Relaxed structures from a DFT study of Si on Hf's site near the interface of monoclinic HfO2(001) on amorphous SiO2

They can include metastable forms and reference structures, such as a clean host or a free molecule. Learned potentials proposed many of the starting structures, and made any amorphous part.

A periodic cell (Hf49O178Si40), relaxed in r2SCAN:
267
Lattice="11.4649 0 0 0.1224 11.5557 0 0 0 26.6217" pbc="T T T"
O 10.487 1.847 0.116
O 0.528 4.089 0.055
O 2.88 8.654 0.061
O 7.942 8.84 0.115
O 3.448 11.334 0.082
O 1.186 6.736 0.21
O 6.167 4.17 0.321
O 2.777 2.31 0.509
O 9.63 5.306 0.524
O 0.585 9.312 0.492
O 7.447 0.276 0.621
O 5.479 7.033 0.727
Hf 5.677 11.412 0.686
Hf 3.569 6.795 0.916
Hf 10 9.019 0.981
Hf 0.779 2.24 1.228
Hf 7.77 4.496 1.267
Hf 9.122 0.787 1.411
Hf 4.726 3.203 1.385
Hf 2.404 10.103 1.53
Hf 0.13 5.588 1.585
O 3.62 4.923 1.745
Hf 6.834 7.992 1.685
O 1.189 0.321 1.773
O 8.322 2.695 1.842
O 5.877 9.74 1.897
O 10.637 7.361 2.017
O 5.472 1.458 2.369
O 10.127 10.694 2.405
O 0.908 3.782 2.542
O 7.75 6.172 2.484
O 3.289 8.359 2.539
O 8.62 8.672 2.739
O 10.818 1.749 2.759
O 6.302 4.026 2.849
O 1.658 6.268 2.842
O 3.86 10.971 2.763
O 3.533 2.863 3.211
O 10.308 5.111 3.23
O 1.23 9.734 3.235
O 8.132 0.556 3.29
O 5.881 7.581 3.491
Hf 0.213 0.004 3.66
Hf 7.163 2.304 3.707
Hf 2.625 4.63 3.698
Hf 9.501 6.975 3.732
Hf 4.845 9.361 3.736
Hf 3.984 1.067 4.014
Hf 1.769 7.949 4.11
Hf 8.669 10.307 4.112
Hf 10.863 3.363 4.168
Hf 6.327 5.699 4.192
O 1.945 0.778 4.405
O 4.326 5.401 4.483
O 6.658 10.024 4.482
O 8.867 3.016 4.563
O 11.231 7.541 4.593
O 5.877 1.321 5.05
O 1.31 3.661 5.085
O 8.228 5.94 5.149
O 3.641 8.265 5.126
O 10.54 10.571 5.051
O 4.384 10.75 5.335
O 11.161 1.484 5.37
O 6.621 3.79 5.417
O 8.96 8.4 5.398
O 2.074 6.101 5.453
O 1.353 9.051 5.847
O 3.607 2.076 5.87
O 8.273 11.328 5.942
O 10.503 4.417 5.973
O 5.959 6.611 6.064
Hf 1.613 1.745 6.276
Hf 6.283 10.964 6.321
Hf 8.489 4.063 6.4
Hf 3.939 6.369 6.382
Hf 10.862 8.639 6.359
Hf 9.883 0.441 6.743
Hf 5.343 2.726 6.712
Hf 3.103 9.691 6.689
Hf 0.777 5.074 6.8
Hf 7.712 7.351 6.827
O 4.381 4.522 7.121
O 6.714 9.131 7.122
O 2.183 11.499 7.088
O 9.014 2.287 7.242
O 11.376 6.894 7.29
O 6.239 1.05 7.704
O 1.618 3.345 7.671
O 3.975 8.012 7.709
O 10.847 10.3 7.653
O 8.579 5.651 7.827
O 4.775 10.542 7.945
O 0.097 1.257 7.987
O 6.998 3.62 8.045
O 9.356 8.193 8.043
O 2.49 5.891 8.112
O 1.893 9.295 8.35
O 4.252 2.392 8.498
O 8.807 0.124 8.554
O 11.148 4.7 8.646
O 6.658 7.042 8.706
Hf 3.43 4.2 8.949
Hf 5.648 8.811 8.95
Hf 1.11 11.111 8.922
Hf 7.868 1.896 9.003
Hf 10.247 6.538 9.113
Hf 4.695 0.594 9.34
Hf 0.12 2.849 9.301
Hf 2.411 7.658 9.349
Hf 9.364 9.855 9.374
Hf 7.091 5.207 9.51
O 7.373 9.556 9.737
O 2.719 0.188 9.766
O 5.055 4.963 9.849
O 9.67 2.464 9.981
O 0.55 7.102 9.968
O 2.042 3.078 10.169
O 11.245 10.16 10.211
O 4.278 7.648 10.291
O 6.508 0.876 10.361
O 9.017 5.403 10.495
O 5.107 10.151 10.548
O 0.5 1.008 10.604
O 7.334 3.317 10.613
O 9.72 7.972 10.696
O 2.104 9.04 10.86
O 2.644 5.335 10.963
O 4.233 1.738 11.057
O 8.973 11.016 11.127
O 0.051 3.922 11.304
Si 1.653 4.119 11.421
O 6.766 6.148 11.494
Hf 7.049 10.483 11.634
Hf 2.378 1.081 11.656
Hf 9.197 3.625 11.663
Hf 4.759 6.11 11.74
Hf 0.221 8.396 11.68
Hf 10.614 0.054 11.862
Hf 3.849 9.279 11.945
Hf 5.96 2.194 12.032
Hf 8.489 7.098 12.322
O 7.697 8.818 12.384
O 3.076 11.039 12.446
O 4.933 4.014 12.582
O 2.361 3.26 12.68
O 1.823 7.575 12.731
O 11.02 9.915 12.724
O 4.658 7.703 12.832
O 7.279 0.679 12.899
O 9.669 1.712 12.861
O 7.628 3.122 13.099
O 10.582 7.124 13.085
O 5.525 10.374 13.086
O 0.761 0.683 13.197
O 9.694 4.799 13.166
O 4.851 1.387 13.547
Si 3.62 3.939 13.537
O 3.372 5.567 13.624
Si 8.256 1.732 13.696
O 0.879 5.364 13.75
Si 2.039 6.51 13.88
Si 10.744 5.718 13.95
Si 5.191 11.478 14.231
O 8.255 6.904 14.32
O 1.559 9.816 14.371
Si 0.864 11.31 14.524
O 3.679 3.297 14.972
O 3.985 10.873 15.113
O 10.793 11.119 15.078
O 8.156 1.689 15.316
O 2.089 7.306 15.295
O 6.198 0.083 15.39
O 10.588 5.462 15.544
O 8.928 9.19 15.522
Si 1.529 8.793 15.643
Si 8.291 7.69 15.717
O 1.605 0.408 15.751
Si 10.291 9.885 16.021
O 11.434 8.727 16.051
Si 6.823 1.297 16.223
O 6.811 7.805 16.334
Si 2.959 11.051 16.325
O 5.841 2.606 16.354
Si 4.452 3.447 16.391
O 4.624 5.043 16.611
O 2.419 9.567 16.767
O 9.113 6.954 16.939
Si 10.345 5.926 17.082
O 3.401 2.897 17.476
O 10.125 10.482 17.498
O 3.493 0.254 17.585
O 0.221 6.644 17.625
O 4.609 7.609 17.552
O 7.138 0.751 17.718
Si 6.107 8.247 17.705
Si 4.221 6.052 17.823
O 6.313 9.835 17.846
O 10.077 4.747 18.208
O 2.664 5.951 18.178
Si 3.058 1.606 18.372
O 1.486 1.529 18.71
Si 6.981 11.03 18.711
Si 1.267 6.399 18.823
O 5.098 5.515 19.074
O 6.684 7.613 19.099
Si 10.007 10.601 19.091
O 8.409 10.652 19.411
O 10.662 0.374 19.573
O 3.971 1.733 19.687
Si 10.751 4.408 19.68
O 1.426 7.752 19.673
O 0.681 5.226 19.769
O 10.76 9.356 19.825
Si 0.365 1.442 19.879
O 11.071 2.855 19.924
O 5.877 11.318 19.858
Si 6.168 6.341 19.951
O 7.416 5.399 20.297
Si 0.731 8.952 20.476
O 1.786 10.192 20.463
Si 4.808 0.775 20.678
O 9.821 4.838 20.937
O 1.158 1.046 21.262
O 5.412 6.74 21.344
O 5.873 1.681 21.483
Si 8.349 4.993 21.548
O 3.66 0.025 21.584
Si 2.178 11.278 21.617
O 5.22 4.147 21.959
O 0.509 8.524 22.031
O 7.76 3.583 22.16
Si 6.261 2.969 22.355
Si 5.024 5.668 22.492
O 8.308 6.196 22.663
O 1.706 10.619 23.048
O 3.54 5.799 23.064
Si 0.73 9.341 23.408
O 5.998 5.852 23.774
O 6.06 2.447 23.887
Si 7.395 6.608 23.957
O 10.766 9.815 23.976
O 7.117 8.169 24.25
O 10.113 0.708 24.342
O 11.229 2.991 24.42
O 1.72 4.667 24.367
Si 3.232 5.174 24.536
O 8.268 10.419 24.511
O 3.523 1.445 24.584
O 1.319 8.384 24.575
O 10.719 5.51 24.758
Si 9.795 10.773 24.817
Si 4.813 2.43 24.893
O 4.167 3.901 24.927
Si 0.337 4.362 25.066
Si 11.082 1.619 25.213
O 8.142 6.019 25.278
Si 7.268 9.408 25.3
O 1.119 1.075 25.672
O 3.463 6.24 25.673
O 5.935 10.191 25.73
Si 9.676 6.214 25.767
Si 2.754 1.105 25.973
O 10.134 7.721 26.012
Si 1.379 8.213 26.176
O 5.218 1.838 26.369
O 9.964 10.774 26.437

A periodic cell (Hf49O178Si40), relaxed in r2SCAN:
267
Lattice="11.4649 0 0 0.1224 11.5557 0 0 0 26.6217" pbc="T T T"
O 10.494 1.833 0.122
O 0.54 4.076 0.061
O 2.884 8.644 0.082
O 7.938 8.809 0.115
O 3.448 11.322 0.086
O 1.194 6.725 0.231
O 6.164 4.162 0.328
O 2.783 2.295 0.509
O 9.626 5.292 0.518
O 0.583 9.297 0.513
O 7.446 0.241 0.636
O 5.474 7.008 0.73
Hf 5.675 11.387 0.682
Hf 3.565 6.775 0.925
Hf 9.993 8.999 0.987
Hf 0.782 2.221 1.234
Hf 7.768 4.477 1.276
Hf 9.12 0.771 1.418
Hf 4.721 3.186 1.389
Hf 2.397 10.086 1.549
Hf 0.124 5.571 1.594
Hf 6.819 7.976 1.691
O 1.181 0.299 1.78
O 8.305 2.669 1.838
O 3.609 4.907 1.759
O 5.849 9.715 1.896
O 10.626 7.342 2.026
O 5.456 1.435 2.366
O 10.119 10.672 2.415
O 0.892 3.76 2.547
O 7.736 6.151 2.491
O 3.27 8.327 2.558
O 8.606 8.651 2.739
O 10.806 1.73 2.755
O 3.844 10.945 2.78
O 6.284 4.003 2.851
O 1.635 6.238 2.875
O 3.517 2.838 3.214
O 10.289 5.089 3.228
O 8.128 0.537 3.302
O 1.226 9.712 3.265
O 5.86 7.552 3.498
Hf 7.135 2.277 3.71
Hf 2.602 4.597 3.717
Hf 9.477 6.948 3.732
Hf 0.315 11.536 3.663
Hf 4.816 9.328 3.75
Hf 3.963 1.042 4.022
Hf 1.752 7.918 4.137
Hf 8.648 10.281 4.114
Hf 10.836 3.34 4.168
Hf 6.294 5.67 4.2
O 1.921 0.764 4.407
O 8.836 3.017 4.546
O 4.298 5.362 4.512
O 6.635 9.998 4.475
O 11.208 7.506 4.606
O 5.849 1.294 5.043
O 1.278 3.632 5.09
O 10.524 10.534 5.06
O 8.201 5.911 5.155
O 3.621 8.236 5.151
O 4.355 10.714 5.348
O 11.128 1.45 5.351
O 6.585 3.765 5.419
O 8.928 8.363 5.396
O 2.051 6.07 5.494
O 3.574 2.046 5.883
O 1.328 8.987 5.896
O 10.472 4.388 5.985
O 8.253 11.272 5.951
O 5.932 6.565 6.082
Hf 1.576 1.713 6.277
Hf 6.256 10.927 6.317
Hf 8.452 4.045 6.395
Hf 3.913 6.309 6.43
Hf 10.828 8.6 6.364
Hf 9.872 0.397 6.731
Hf 5.299 2.719 6.727
Hf 3.081 9.645 6.717
Hf 0.736 5.058 6.822
Hf 7.684 7.316 6.826
O 6.672 9.08 7.125
O 2.132 11.442 7.062
O 8.952 2.231 7.173
O 4.33 4.491 7.183
O 11.332 6.871 7.32
O 6.199 1.016 7.671
O 1.592 3.338 7.667
O 10.838 10.253 7.66
O 8.544 5.625 7.846
O 3.949 7.952 7.752
O 0.075 1.243 7.949
O 4.748 10.486 7.938
O 6.965 3.608 8.04
O 9.313 8.166 8.043
O 2.433 5.856 8.185
O 1.911 9.262 8.438
O 4.237 2.363 8.517
O 8.811 0.079 8.556
O 11.122 4.689 8.68
O 6.608 6.993 8.725
Hf 7.885 1.856 8.94
Hf 1.038 11.078 8.897
Hf 3.282 4.108 9.04
Hf 5.608 8.756 8.957
Hf 10.2 6.508 9.13
Hf 4.666 0.554 9.295
Hf 0.16 2.835 9.325
Hf 2.382 7.6 9.411
Hf 9.335 9.792 9.391
Hf 7.004 5.178 9.529
O 2.683 0.123 9.713
O 7.33 9.534 9.725
O 9.636 2.452 9.914
O 4.963 4.871 9.944
O 0.495 7.068 10.017
O 2.043 2.885 10.126
O 11.211 10.092 10.233
O 6.533 0.824 10.275
O 4.259 7.599 10.377
O 0.404 0.915 10.541
O 8.923 5.385 10.545
O 5.085 10.155 10.521
O 7.303 3.269 10.561
O 9.618 7.945 10.695
O 2.538 5.187 11.044
O 2.064 8.897 11.019
O 4.265 1.605 11.06
O 8.914 10.947 11.165
O 11.492 3.716 11.3
Hf 2.251 1.175 11.504
Hf 9.232 3.573 11.637
O 6.616 6.096 11.552
Hf 7 10.468 11.613
Hf 6.051 2.214 11.814
Hf 4.586 5.927 11.774
Hf 0.16 8.274 11.784
Hf 3.771 9.483 11.904
Hf 10.704 11.504 11.868
Si 1.456 4.283 11.956
Hf 8.363 7.037 12.292
O 7.481 8.753 12.36
O 2.971 11.152 12.412
O 4.927 3.872 12.537
O 2.405 3.033 12.715
O 9.581 1.625 12.808
O 10.954 9.826 12.775
O 7.134 0.732 12.886
O 7.591 3.128 13.03
O 10.467 6.931 12.986
O 1.516 7.475 13.045
O 4.125 7.835 13.034
O 5.411 10.576 13.067
O 0.645 0.698 13.165
O 9.681 4.61 13.227
O 0.848 4.996 13.277
Si 3.847 3.172 13.543
O 3.473 5.597 13.528
O 4.602 1.635 13.58
Si 8.195 1.749 13.656
Si 10.868 5.537 13.788
Si 2.855 7.067 13.81
Si 4.943 0.101 14.225
O 8.091 6.821 14.255
O 1.625 9.953 14.38
Si 0.833 11.39 14.53
O 3.646 3.43 15.088
O 3.9 11.042 15.116
O 10.807 11.066 15.14
O 6.073 0.345 15.345
O 8.147 1.75 15.276
O 2.606 7.616 15.335
O 10.92 5.421 15.41
O 9.063 8.999 15.409
Si 1.691 8.923 15.648
O 1.543 0.608 15.716
Si 8.315 7.561 15.656
O 0.133 8.651 15.973
Si 10.377 9.732 15.982
Si 6.809 1.476 16.211
O 5.908 2.834 16.348
Si 2.895 11.288 16.343
Si 4.508 3.673 16.433
O 6.912 7.806 16.404
O 4.688 5.271 16.57
O 9.156 6.697 16.758
O 2.369 9.825 16.838
Si 10.476 5.797 16.934
O 3.517 0.533 17.521
O 10.101 10.204 17.49
O 3.55 3.173 17.625
O 0.218 6.633 17.598
O 4.665 7.796 17.58
O 7.125 0.881 17.681
Si 6.197 8.342 17.732
Si 4.246 6.239 17.801
O 6.454 9.928 17.789
O 10.207 4.606 18.058
O 2.691 6.109 18.139
Si 3.134 1.836 18.412
O 1.557 1.772 18.709
Si 7.037 11.149 18.677
Si 1.261 6.401 18.795
Si 10.055 10.602 19.04
O 5.093 5.66 19.054
O 6.718 7.729 19.16
O 10.821 0.365 19.307
O 8.475 10.834 19.38
Si 10.781 4.364 19.594
O 4.016 1.82 19.747
O 0.735 5.151 19.683
O 1.327 7.723 19.695
Si 0.412 1.47 19.815
O 5.896 11.378 19.802
O 10.731 9.422 19.932
O 11.021 2.819 19.97
Si 6.176 6.428 19.96
O 7.396 5.436 20.262
Si 0.708 8.944 20.515
O 1.818 10.136 20.467
Si 4.838 0.798 20.682
O 9.814 4.886 20.794
O 1.169 1.002 21.193
O 5.426 6.77 21.37
O 3.682 0.014 21.547
O 5.914 1.659 21.52
Si 8.366 5.013 21.479
Si 2.2 11.252 21.59
O 5.244 4.146 21.936
O 7.789 3.6 22.106
O 0.519 8.512 22.07
Si 6.295 2.981 22.35
Si 5.046 5.662 22.488
O 8.339 6.199 22.617
O 1.725 10.624 23.036
O 3.566 5.784 23.071
Si 0.752 9.349 23.429
O 6.038 5.825 23.759
O 6.092 2.482 23.893
Si 7.43 6.596 23.923
O 10.791 9.826 23.999
O 7.135 8.153 24.231
O 10.105 0.707 24.356
O 11.233 2.985 24.425
O 1.741 4.639 24.367
Si 3.248 5.161 24.541
O 8.279 10.399 24.518
O 3.548 1.438 24.586
O 1.34 8.394 24.596
O 10.754 5.51 24.764
Si 9.8 10.768 24.831
Si 4.84 2.428 24.897
O 4.184 3.894 24.944
Si 0.357 4.349 25.071
Si 11.087 1.613 25.218
O 8.175 6.004 25.238
Si 7.275 9.383 25.297
O 1.128 1.066 25.666
O 3.459 6.232 25.676
O 5.941 10.167 25.724
Si 9.693 6.202 25.763
Si 2.765 1.094 25.969
O 10.147 7.71 26.017
Si 1.382 8.204 26.195
O 5.237 1.825 26.37
O 9.963 10.764 26.451

A periodic cell (Hf49O178Si40), relaxed in r2SCAN:
267
Lattice="11.4649 0 0 0.1224 11.5557 0 0 0 26.6217" pbc="T T T"
O 10.494 1.827 0.105
O 0.539 4.076 0.051
O 2.881 8.646 0.076
O 7.936 8.821 0.111
O 3.449 11.321 0.089
O 1.192 6.727 0.226
O 6.142 4.167 0.31
O 2.776 2.296 0.501
O 9.631 5.287 0.524
O 0.581 9.297 0.508
O 7.446 0.241 0.617
O 5.473 7.015 0.713
Hf 5.673 11.392 0.676
Hf 3.567 6.78 0.917
Hf 9.989 9.004 0.982
Hf 0.776 2.222 1.225
Hf 7.749 4.482 1.253
Hf 9.114 0.777 1.405
Hf 4.708 3.19 1.385
Hf 2.391 10.085 1.549
Hf 0.122 5.573 1.592
Hf 6.812 7.983 1.684
O 1.18 0.303 1.778
O 8.29 2.673 1.811
O 3.599 4.914 1.755
O 5.836 9.72 1.888
O 10.622 7.346 2.017
O 5.445 1.435 2.356
O 10.111 10.676 2.402
O 0.887 3.76 2.54
O 7.728 6.154 2.472
O 3.261 8.326 2.554
O 10.797 1.732 2.742
O 8.599 8.653 2.731
O 6.271 4.007 2.829
O 3.829 10.944 2.79
O 1.624 6.24 2.883
O 3.507 2.84 3.211
O 10.293 5.098 3.226
O 8.117 0.542 3.284
O 1.219 9.714 3.264
O 5.846 7.553 3.483
Hf 7.117 2.277 3.69
Hf 2.594 4.6 3.718
Hf 9.472 6.952 3.722
Hf 0.31 11.541 3.66
Hf 4.806 9.33 3.75
Hf 3.942 1.044 4.026
Hf 1.747 7.921 4.141
Hf 8.638 10.288 4.103
Hf 10.829 3.341 4.155
Hf 6.283 5.672 4.184
O 1.907 0.763 4.417
O 8.823 3.032 4.508
O 4.288 5.363 4.51
O 6.625 9.995 4.465
O 11.202 7.518 4.599
O 5.833 1.298 5.028
O 1.268 3.635 5.086
O 8.187 5.915 5.13
O 10.516 10.538 5.054
O 3.614 8.243 5.154
O 11.114 1.457 5.342
O 6.566 3.766 5.391
O 8.921 8.366 5.389
O 4.349 10.716 5.356
O 2.048 6.074 5.503
O 3.555 2.049 5.883
O 1.324 8.994 5.905
O 8.241 11.274 5.926
O 10.463 4.379 5.974
O 5.922 6.571 6.067
Hf 1.55 1.73 6.296
Hf 6.25 10.928 6.309
Hf 8.441 4.034 6.36
Hf 3.908 6.309 6.436
Hf 10.821 8.604 6.359
Hf 9.866 0.398 6.723
Hf 5.276 2.727 6.709
Hf 3.074 9.655 6.726
Hf 0.727 5.05 6.818
Hf 7.675 7.318 6.806
O 8.898 2.203 7.116
O 6.664 9.087 7.121
O 2.134 11.458 7.076
O 4.315 4.492 7.181
O 11.329 6.876 7.303
O 6.151 1.013 7.652
O 1.611 3.36 7.665
O 10.837 10.254 7.663
O 8.529 5.624 7.8
O 3.941 7.956 7.76
O 0.052 1.256 7.95
O 6.952 3.608 7.996
O 9.305 8.162 8.041
O 4.739 10.488 7.961
O 2.431 5.864 8.22
O 8.752 0.033 8.509
O 4.237 2.372 8.523
O 1.921 9.284 8.462
O 11.108 4.704 8.65
O 6.596 6.991 8.701
Hf 7.829 1.824 8.892
Hf 1.03 11.11 8.895
Hf 3.24 4.083 9.045
Hf 5.614 8.762 8.953
Hf 10.211 6.506 9.115
Hf 4.636 0.563 9.312
Hf 0.083 2.876 9.42
Hf 2.394 7.619 9.416
Hf 9.334 9.796 9.373
Hf 7.04 5.161 9.45
O 2.671 0.159 9.739
O 7.33 9.513 9.732
O 9.527 2.352 9.82
O 4.966 4.894 9.932
O 0.508 7.091 10.001
O 2.015 2.889 10.134
O 11.214 10.076 10.231
O 6.515 0.794 10.277
O 8.904 5.382 10.445
O 4.301 7.597 10.39
O 0.393 0.899 10.542
O 7.246 3.269 10.518
O 5.075 10.152 10.55
O 9.634 7.932 10.711
O 4.259 1.674 11.089
O 2.647 5.232 11.125
O 2.093 8.886 11.06
O 11.163 3.587 11.25
O 8.922 10.929 11.153
Hf 2.219 1.266 11.507
O 6.66 6.088 11.525
Hf 9.246 3.557 11.572
Hf 7.017 10.43 11.617
Hf 4.697 5.951 11.678
Hf 0.125 8.319 11.745
Hf 6.09 2.205 11.793
Hf 3.778 9.518 11.949
Hf 10.695 11.534 11.866
Hf 8.405 6.998 12.302
O 7.496 8.715 12.351
O 3.02 11.213 12.393
O 4.983 3.902 12.638
Si 2.042 4.696 12.552
O 9.576 1.605 12.824
O 10.983 9.869 12.786
O 7.141 0.666 12.893
O 2.534 3.099 12.865
O 10.466 7.009 13.023
O 1.452 7.468 13.045
O 7.546 3.067 13.058
O 9.457 4.794 13.128
O 4.108 7.743 13.056
O 5.444 10.477 13.128
O 0.677 0.735 13.153
O 0.649 4.905 13.257
O 3.129 5.545 13.535
O 4.705 1.55 13.626
Si 4.018 3.045 13.628
Si 8.187 1.707 13.659
Si 10.717 5.559 13.767
Si 2.782 7.146 13.82
Si 5.031 0.017 14.28
O 8.101 6.88 14.285
O 1.65 9.973 14.386
Si 0.87 11.427 14.516
O 3.788 3.427 15.138
O 3.953 10.999 15.156
O 10.854 11.119 15.156
O 8.187 1.706 15.285
O 6.131 0.293 15.418
O 10.775 5.366 15.384
O 2.589 7.658 15.35
O 9.062 9.079 15.418
O 1.613 0.644 15.682
Si 8.332 7.631 15.673
Si 1.68 8.973 15.679
O 0.127 8.703 16.007
Si 10.381 9.799 15.995
Si 6.879 1.444 16.253
O 5.998 2.816 16.414
O 6.927 7.845 16.427
Si 2.931 11.312 16.353
Si 4.614 3.673 16.503
O 4.771 5.277 16.61
O 9.197 6.801 16.789
Si 10.454 5.807 16.925
O 2.361 9.87 16.865
O 3.55 0.562 17.527
O 0.294 6.565 17.494
O 10.091 10.272 17.5
O 4.69 7.802 17.615
O 7.195 0.873 17.73
O 3.624 3.192 17.674
Si 4.29 6.241 17.837
Si 6.221 8.357 17.768
O 6.476 9.94 17.837
O 10.171 4.655 18.086
O 2.732 6.093 18.145
Si 3.168 1.852 18.437
O 1.585 1.801 18.709
Si 7.07 11.151 18.729
Si 1.283 6.4 18.751
O 5.123 5.665 19.097
Si 10.075 10.631 19.06
O 6.748 7.734 19.188
O 10.844 0.393 19.319
O 8.502 10.835 19.442
Si 10.781 4.393 19.606
O 1.323 7.75 19.615
O 0.732 5.186 19.67
Si 0.44 1.497 19.818
O 4.028 1.813 19.783
O 5.918 11.383 19.838
O 10.76 9.441 19.927
O 11.047 2.847 19.962
Si 6.209 6.438 19.996
O 7.428 5.445 20.291
Si 0.737 8.95 20.492
O 1.848 10.142 20.459
Si 4.855 0.797 20.719
O 9.838 4.894 20.832
O 1.2 1.014 21.189
O 5.456 6.784 21.401
O 5.931 1.664 21.548
Si 8.387 5.017 21.515
O 3.698 0.008 21.576
Si 2.214 11.253 21.594
O 5.265 4.155 21.939
O 0.558 8.495 22.042
O 7.808 3.6 22.13
Si 6.31 2.99 22.371
Si 5.056 5.665 22.504
O 8.347 6.196 22.655
O 1.718 10.621 23.028
O 3.567 5.786 23.062
Si 0.752 9.336 23.411
O 6.035 5.816 23.784
O 6.097 2.498 23.912
Si 7.423 6.593 23.952
O 10.779 9.807 23.957
O 7.128 8.151 24.239
O 10.121 0.693 24.334
O 1.722 4.663 24.35
O 11.242 2.975 24.414
Si 3.234 5.167 24.533
O 8.278 10.398 24.502
O 3.55 1.431 24.582
O 1.334 8.392 24.589
O 10.729 5.496 24.759
Si 9.804 10.756 24.809
Si 4.831 2.432 24.899
O 4.159 3.89 24.929
Si 0.347 4.348 25.063
Si 11.093 1.602 25.205
O 8.157 6.002 25.274
Si 7.272 9.391 25.293
O 1.13 1.054 25.656
O 3.455 6.234 25.668
O 5.937 10.175 25.713
Si 9.688 6.198 25.772
Si 2.765 1.09 25.967
O 10.142 7.707 26.01
Si 1.38 8.205 26.191
O 5.226 1.828 26.37
O 9.97 10.754 26.427
